Computed values

## MFM capacitor at V = 0 (film: Pca21 Hf₀.₅Zr₀.₅O₂ (111), both electrodes: Ru (0001)), 10 cation planes thick, ordered alloy, hcp Ru strained to fit the film, abrupt single-domain model, polarization counted from cubic fluorite, at the interface that the polarization points away from
r2SCAN+rVV10 results
remark: not checked against measurements
d(outermost film cations–first electrode plane): 2.89 Å
vertical buckling in the electrode's terminating layer at the interface: 0.15 Å
net charge of the nearer electrode half by Bader partitioning, normalised to interface area: 1.32 e/nm²
average atoms-in-molecules (AIM) charge q(O) of the film's outermost oxygen: -1.24 e
maximum protrusion of film oxygen beyond the film's outermost cations: 0.98 Å

## p(2×1)-O/Mo(110) (0.5 ML, threefold hollow), P atom (bonded to 3 H, and to Mo of the surface) of intact adsorbed PH3, areal coverage of 0.89 per square nanometer
r2SCAN on r2SCAN+rVV10 geometries results
ground-state Bader charge of P: 1.47 e
net Bader charge of the core-ionized phosphorus atom, core-hole charge included: 0.26 e
adsorbate Bader electron gain in the core-hole state (overstates charge transfer): 0.68

## Ba,W-codoped polar orthorhombic ZrO₂ (Pca2₁) with 6.25% Ba and 6.25% W on the cation sites, σ = 0, Zr₂₈Ba₂W₂O₆₄ SQS (one configuration), monodomain, direction 1 = longest axis, direction 3 = +P defined from the fluorite structure
HSE06 results
remark: not checked against measurements; the polar phase is strongly distorted; uncertain, as one strain is very soft; functionals disagree widely
piezoelectric strain coefficient d33: -11.9 pm/V

## LaPdSn2 (Cmcm), r2SCAN structure, axes a < c < b
PBEsol results
average Fermi velocity: 6.05 ×10⁵ m/s

## H/Si₀.₅Ge₀.₅(100)-(2×1) (two H per dimer, one on each atom), GeH4 adsorbed, 1.22 nm² of surface per supercell
HSE06-D3(BJ)//r2SCAN+rVV10 results
remark: not checked against measurements; one random arrangement of the alloy
molecular adsorption energy, E(surface + molecule) − E(surface) − E(molecule): -0.32 eV

## 4H-SiC, vacant C site (Va_{C}), at the k site of C, total magnetic moment 0 μ_B for q = 0 and 1 μ_B for q = -1
DD-r2SCAN results
remark: one charge is never the lowest (negative U)
(0/−1) level relative to the valence band maximum: 2.83 eV
(0/−1) level's depth below the conduction band minimum: 0.67 eV

## Hf₂Si (I4/mcm), 0.2 at% Hf above stoichiometry
RPBE + dilute-defect thermodynamics results
remark: the same calculation in r2SCAN missed its lab check on diffusion in compounds
Q_eff (Hf vacancy, ∥ c, 300 °C), formation plus migration: 6.41 eV
Q_eff (Si vacancy, ∥ c, 300 °C), formation plus migration: 1.86 eV
effective activation energy for diffusion along c via the Hf antisite-vacancy pair at 300 °C (formation + migration): 2.31 eV
effective activation energy for diffusion along c via the Si antisite-vacancy pair at 300 °C (formation + migration): 11.39 eV
effective diffusion activation energy parallel to c at 300 °C, divacancy mechanism, including formation and migration terms: 5.38 eV
Q_eff (Si interstitial, ∥ c, 300 °C), formation plus migration: 6.88 eV

## amorphous Ta2O5 with 4.7 OH per nm², reaction O-H* + HfCpCl3 → O-HfCl3* + CpH (HfCpCl3 = trichloro(cyclopentadienyl)hafnium), 1.27 nm² cell, gas at 10 Pa
transition-state theory on r2SCAN+rVV10 results
remark: this method missed its lab check on sticking probabilities; includes a surface proton's move; one patch of a glass that a learned potential made; other bonds change too; the slab has a lower form; with estimated vibrations
log10 of the forward prefactor in s⁻¹ at 250 °C, with the adsorbed state as the initial state: 12.4
log10 of the forward rate constant from the adsorbed state (s⁻¹) at 250 °C: 0.0

## CH₂C(CH)N adsorbed on Al-terminated theta-CuAl₂(001)
rev-vdW-DF2 results
remark: the surface itself rearranges
q_ads (Bader): -2.96 e
adsorbate-induced work function change, one adsorbate per 1.46 nm²: -0.03 eV
top harmonic vibrational frequency of the adsorbed species: 3057 cm⁻¹

## gas-phase reaction Ga(iPr-amd) → Ga + iPr-amd, iPr-amd: N,N'-diisopropylacetamidinato
a collision-limit estimate on ωB97M-V//PBE0-D3(BJ) results
remark: not checked against measurements
log₁₀ of the upper-bound high-pressure-limit rate coefficient in s⁻¹ at 200 °C: -22.5
log₁₀ of the upper-bound high-pressure-limit rate coefficient in s⁻¹ at 300 °C: -15.7
log₁₀ of the upper-bound high-pressure-limit rate coefficient in s⁻¹ at 400 °C: -10.8

## product complex of the gas-phase ligand exchange Si(CH3)3(N(CH3)2) + Zn(C2H5)2 → Si(CH2CH3)(CH3)2(N(CH3)2) + Zn(C2H5)(CH3), total electron spin 0
ωB97M-V//ωB97X-D3(BJ) results
remark: not checked against measurements
relative enthalpy ΔH at 298 K (isolated reactants taken as zero): -49.2 kJ/mol

## AlN(101̄0) surface with one terminal Al-F bond per top-layer Al and one terminal N-H bond per top-layer N, etch step *AlF + *NH + HF(g) + H2O(g) → *AlF-F + *NH-H + H2O(g) (HF splitting its H-F bond over AlF and NH, with H2O as the proton's relay), simulation box with 0.93 nm² in-plane area
transition-state theory on r2SCAN+rVV10 results
remark: not checked against measurements; the products lie above the transition state
log10 of the rate constant in s⁻¹ for reaction from the adsorbed state at 25 °C: -11.7
log10 of the rate constant in s⁻¹ for reaction from the adsorbed state at 250 °C: -1.9
log10 of the rate constant in s⁻¹ for reaction from the adsorbed state at 600 °C: 3.3

## SiHF2 adsorbed on Si-terminated PtSi(011) (axes b < a < c)
rev-vdW-DF2 results
q_ads (Bader): -0.02 e
adsorbate-induced work function change, one adsorbate per 1.58 nm²: 0.12 eV
top harmonic vibrational frequency of the adsorbed species: 2164 cm⁻¹

## Ta-substituted SnO₂ (P42/mnm, Sn-site dopant fraction x = 6.25%, N_Ta = 1.7×10²¹ cm⁻³), neutral dopants on a regular lattice, r2SCAN cell of the dopant-free crystal, SOC off
TASK on r2SCAN geometries results
remark: not checked against measurements; dopant states pin the Fermi level, so the carrier count is an estimate
rms electron–impurity matrix element times supercell volume at momentum transfer 0.82 Å⁻¹, 1.90 eV from the band edge: 40 eV Å³

## isolated slab of 6 cation layers cut parallel to the (2̄01) plane of β-Ga₂O₃ (space group C2/m), indexing cell 12.2 × 3.0 × 5.8 Å, surface cell 2×1, NH₃ coverage per face: 1 per 45 Å²
r2SCAN+rVV10 results
remark: not checked against measurements; sensitive to the arrangement of H; the k-mesh can miss a band edge
ionisation energy I measured to the upper of the slab's two vacuum levels: 5.31 eV
surface ionization potential on the side where the vacuum level lies lower: 5.27 eV
χ (face with higher E_vac): 2.27 eV
E_vac − E_CBM on the side where the vacuum level is lower: 2.23 eV
calculated VBM–CBM gap (counting any surface states): 3.04 eV

## the gas-phase dissociative ionization e⁻ + NbF4(NHMe) → NbF4⁺ + NHMe + 2 e⁻
r2SCAN-D4//ωB97X-D3(BJ) results
remark: not checked against measurements
thermochemical onset at 0 K: 11.30 eV

## Si-Si bond-breaking attack of H₂F₃⁻(aq) on the Si(SiH₃)F₂-SiH₃ cluster model of silicon, 3 added explicit waters, c(etchant) = 1 mol/L, along the associative path
r2SCAN-D4/SMD//B3LYP-D4 results
remark: this method missed its lab check; no saddle was found, so a constrained structure stands in for it
Gibbs free energy of the first transition state (Si-F bond formation and H transfer) relative to the separated reactants at 25 °C: 27.5 kJ/mol
Gibbs free energy ΔG at 25 °C of the second transition state, in which the Si–Si bond breaks, referenced to infinitely separated reactants: 58.7 kJ/mol

## polar Pca2₁ HfO₂ containing Sc on 12.5% of cation sites together with compensating O-site vacancies on 3.12% of O sites, σ = 0, Hf₂₈Sc₄O₆₂ SQS (one configuration), monodomain, direction 1 = longest axis, direction 3 = +P defined from the fluorite structure
PBEsol results
remark: not checked against measurements
elastic constant C11: 364 GPa
elastic constant C22: 379 GPa
elastic constant C33: 379 GPa
elastic constant C23: 128 GPa
elastic constant C13: 113 GPa
elastic constant C12: 145 GPa

## Pd interstitial within a freestanding 2H-MoS₂ monolayer
HSE06 results
remark: the same atoms are lower as another defect; such sites, shapes and spins missed their lab check
μ_spin, net, at charge 0: 2 μ_B
minimum Pd–S distance for defect charge 0: 2.26 Å
Bader partial charge on the Pd atom, cell charge 0: 0.03 e
μ_spin, net, at charge -1: 1 μ_B
minimum Pd–S distance for defect charge -1: 2.25 Å
Bader partial charge on the Pd atom, cell charge -1: -0.01 e

## gas-phase abstraction Ru(PhEt)(chd) + H → Ru(cyclo[C(CH2CH2)CHCHCHCHCH])(chd) + H2, PhEt: ethylbenzene, chd: 1,3-cyclohexadiene
ωB97X-D3(BJ) results
C–H interatomic distance for the bond that reacts in the first reactant: 1.10 Å
C-H Mayer BO (reacting bond, reactant 1): 0.97
Hirshfeld charge of Ru in the first reactant: 0.32 e
Hirshfeld charge q(C) at the first reactant's reaction site: -0.12 e

## pristine InP (110) facet, C atom (bonded to 2 H, C and S) of intact adsorbed EtSH, areal coverage of 0.68 per square nanometer
HSE06 ΔSCF on r2SCAN+rVV10 geometries results
remark: not checked against measurements
core-level C 1s binding-energy shift (relative to C bonded to 2 H, C and S in gaseous EtSH): -0.77 eV

## a-TiO₂ with a surface OH coverage of 4.1 per nm², (1,3-cyclohexadiene)(p-cymene)ruthenium adsorbed, lateral cell area 1.46 nm², under 10 Pa of gas
transition-state theory on optB88-vdW//r2SCAN+rVV10 results
remark: not checked against measurements; one patch of a glass that a learned potential made
log10 of the equilibrium fractional coverage by the intact molecule at 250 °C, ignoring reactions: -0.8

## gas-phase ion-pair formation e⁻ + tBuCHO → (CH3)2CCHO⁺ + CH3⁻ + e⁻, parent molecule: 2,2-dimethylpropanal
PBE0-D3(BJ)//ωB97X-D3(BJ) results
remark: not checked against measurements
thermochemical onset at 0 K: 11.34 eV

## MgSiO₃ with an amorphous structure, one H2 molecule, diffusion bottleneck of a single cell, ring with 2 Mg, 2 Si and 4 O, center 1.8 Å from the nearest atom of the guest-free host, shortest contact d(H–Mg) = 1.86 Å
r2SCAN on r2SCAN+rVV10 geometries results
remark: not checked against measurements; a learned potential made the glass; a lower path may be missing
energy barrier for permeation from the gas phase to the highest saddle point on the most favourable path through the glass: 1.57 eV
migration energy Em (deepest site to the peak of the lowest-barrier path across the glass): 1.59 eV